Formula & Method & Remark & Result \\
\hline
silicon contacted by amorphous Ti0.50Si0.50 (wide sample 1) with As in place of Si at site 3 of plane 4 (4 neighboring Si atoms) & a tunnelling model on r2SCAN (VASP, relaxed) & - & log₁₀ of the contact resistance-area product in Ω·cm² -9.45 \\
Sb-doped a-Ti0.50Si0.50/Si contact (sample 14, dopant on Si site 4 in plane 5, with 4 Si neighbors) & HSE06 + SOC & - & impurity segregation energy from the bulk -0.486 eV; electron SBH shift -0.788 eV \\
boron diffusion via the O–Si⁴⁺–O path around site 10 (∠Si–O–Si = 137° and 121°) in Si(001)/SiO2 interface model B & HSE06 & - & reaction energy of the hop 0.863 eV; migration barrier E_m 2.52 eV \\
Ga for Si in plane 4 (site 1, with 4 Si as neighbours) at a contact of amorphous Ti0.50Si0.50 on Si, sample 3 & r2SCAN (VASP, relaxed, force limit: 0.01) & - & impurity segregation energy from the bulk -0.869 eV; electron SBH shift 0.610 eV; dopant-induced volume change ΔV 0.470 Å3 \\
Se_Si impurity at film site 5 in wide sample 4 of the Si/a-Ti0.50Si0.50 interface (local coordination 6 Ti + 2 Si) & a tunnelling model on HSE06 + SOC & - & log₁₀ of the contact resistance-area product in Ω·cm² -9.22 \\
Sn for Si in the film (site 3, with 7 Ti and 3 Si as neighbours) at a contact of amorphous Ti0.50Si0.50 on Si, sample 14 & HSE06 + SOC & - & impurity segregation energy from the bulk 0.466 eV; electron SBH shift 0.121 eV \\
Si hopping along O-Si⁴⁺-O at a Si(001)/SiO2 interface, model A (around 29: Si-O-Si 148° and 165°) at +0.7% strain & PET-MAD (a learned potential) & - & reaction energy of the hop 1.37 eV; migration barrier E_m 1.67 eV \\
Al hopping along Si⁴⁺-O-Si⁴⁺ in amorphous SiO2, model B (across 27: Si-O-Si 137°) & PET-MAD (a learned potential) & - & reaction energy of the hop -0.139 eV; migration barrier E_m 1.25 eV \\
Na jump between two O neighbors of substitutional Pb (replacing Si⁴⁺) in model D of amorphous SiO2 (site 17, Si-O-Si bond angles of 116° and 177°) & r2SCAN (CP2K, relaxed) & - & formation energy with the atom's chemical potential taken in crystalline Si -5.44 eV; reaction energy of the hop 0.231 eV \\
Si hopping along Si⁰-C(for Si²⁺)-O at a Si(111)/SiO2 interface, model A (entry 66: Si-Si 2.35 Å, Si-O-Si 148°) at +1.4% strain & PET-MAD (a learned potential) & - & reaction energy of the hop -2.45 eV; migration barrier E_m 1.84 eV \\
Na hopping along O-Sb(for Si⁴⁺)-O in amorphous SiO2, model D (around 14: Si-O-Si 115° and 120°) & PET-MAD (a learned potential) & - & formation energy with the atom's chemical potential taken in crystalline Si -1.70 eV; reaction energy of the hop -2.77 eV \\
oxygen migration via Si⁰–Si²⁺–NH, with NH substituted for one O, in SiO2/Si(001) interface model B (entry 9: d(Si–Si) = 2.33 Å, ∠Si–O–Si = 137°) at a strain of +2.0% & r2SCAN (VASP, on a learned potential's structure) & - & formation energy with the atom's chemical potential taken in crystalline Si -1.08 eV; reaction energy of the hop 4.20 eV \\
O2 on O/Os(0001) (3/8 ML O*, adjacent to the pair) & HSE06 (VASP) & may be unconverged & work function prior to adsorption of O2 5.60 eV \\
Σ5(310) grain boundary of W doped interstitially with Cl at site 2 & PET-MAD (a learned potential) & - & GB segregation energy E_seg per defect -3.29 eV; grain boundary energy -1.17 J/m2; excess volume per unit grain boundary area 1.40 angstrom \\
iridium migrating in charge state +1 along Si⁰-Si²⁺-O (entry 20, with 2.36 Å Si-Si bond and 142° Si-O-Si angle) at the model B interface between (001) silicon and SiO2 & PET-MAD (a learned potential) & - & reaction energy of the hop 3.11 eV; migration barrier E_m 3.13 eV \\
C migration along the NH–Si⁴⁺–O path (NH replacing O) at the Si(001)/SiO2 interface (model A, around site 28, Si–O–Si angles of 148° and 148°) & HSE06 (VASP, on relaxed structures) & - & reaction energy of the hop 0.930 eV; migration barrier E_m 2.76 eV \\